DFT-r2SCAN run on LaGeTaO6 [P312] finished: hydrostatic charge constant (d_h) = 0.0 pC/N, largest shear component of the piezoelectric tensor d_ij = 13.6 pC/N, maximum thickness-shear mode (TSM) coupling k² = 1.7 %
DFT-r2SCAN run on Li2CaSiO4 [I-42m] finished: hydrostatic charge constant (d_h) = 0.0 pC/N, largest shear component of the piezoelectric tensor d_ij = 25.5 pC/N, maximum thickness-shear mode (TSM) coupling k² = 13.9 %
DFT-r2SCAN run on AgDy3GeS7 [P63] finished: hydrostatic charge constant (d_h) = 9.2 pC/N, minimum principal converse piezoelectric coefficient d with the field along the polar axis = -19.7 pC/N, largest shear component of the piezoelectric tensor d_ij = 54.1 pC/N, maximum thickness-shear mode (TSM) coupling k² = 20.7 %
DFT-r2SCAN run on weberite-type NbO7Sm3 [C2221] finished: hydrostatic charge constant (d_h) = 0.0 pC/N, largest shear component of the piezoelectric tensor d_ij = 8.4 pC/N, maximum thickness-shear mode (TSM) coupling k² = 0.6 %
DFT-r2SCAN run on NaMg4(AsO4)3 [I-42d] finished: hydrostatic charge constant (d_h) = 0.0 pC/N, largest shear component of the piezoelectric tensor d_ij = 2.3 pC/N, maximum thickness-shear mode (TSM) coupling k² = 0.6 %
DFT-r2SCAN run on sodium aluminum dioxide (NaAlO2) [I-42d] finished: hydrostatic charge constant (d_h) = 0.0 pC/N, largest shear component of the piezoelectric tensor d_ij = 34.3 pC/N, maximum thickness-shear mode (TSM) coupling k² = 19.7 %
DFT-r2SCAN run on AuI4KO12 [C2] finished: hydrostatic charge constant (d_h) = 19.0 pC/N, minimum principal converse piezoelectric coefficient d with the field along the polar axis = 5.8 pC/N, largest shear component of the piezoelectric tensor d_ij = 34.7 pC/N, maximum thickness-shear mode (TSM) coupling k² = 14.1 %
r2SCAN+rVV10 run on sodium metaniobate (NaNbO3) [R3c] finished: hydrostatic charge constant (d_h) = 12.5 pC/N, minimum principal converse piezoelectric coefficient d with the field along the polar axis = -1.4 pC/N, largest shear component of the piezoelectric tensor d_ij = 146.1 pC/N, maximum thickness-shear mode (TSM) coupling k² = 59.2 %
DFT-r2SCAN run on sodium hydrogen phosphoramidate (NaPO3NH3) [P63] finished: hydrostatic charge constant (d_h) = 9.5 pC/N, minimum principal converse piezoelectric coefficient d with the field along the polar axis = 0.3 pC/N, largest shear component of the piezoelectric tensor d_ij = 10.3 pC/N, maximum thickness-shear mode (TSM) coupling k² = 6.5 %
DFT-r2SCAN run on CaHNbO4 [P21] finished: hydrostatic charge constant (d_h) = 9.9 pC/N, minimum principal converse piezoelectric coefficient d with the field along the polar axis = -6.0 pC/N, largest shear component of the piezoelectric tensor d_ij = 134.6 pC/N, maximum thickness-shear mode (TSM) coupling k² = 68.5 %
DFT-r2SCAN run on LiMoNbO6 [R3] finished: hydrostatic charge constant (d_h) = 9.7 pC/N, minimum principal converse piezoelectric coefficient d with the field along the polar axis = 0.4 pC/N, largest shear component of the piezoelectric tensor d_ij = 299.6 pC/N, maximum thickness-shear mode (TSM) coupling k² = 79.4 %
DFT-r2SCAN run on HoNaO6Ti2 [Pm] finished: hydrostatic charge constant (d_h) = 25.0 pC/N, largest shear component of the piezoelectric tensor d_ij = 50.6 pC/N, maximum thickness-shear mode (TSM) coupling k² = 19.9 %
DFT-r2SCAN run on disodium metasilicate (Na2SiO3) [Cmc21] finished: hydrostatic charge constant (d_h) = 1.4 pC/N, minimum principal converse piezoelectric coefficient d with the field along the polar axis = -3.1 pC/N, largest shear component of the piezoelectric tensor d_ij = 7.1 pC/N, maximum thickness-shear mode (TSM) coupling k² = 4.3 %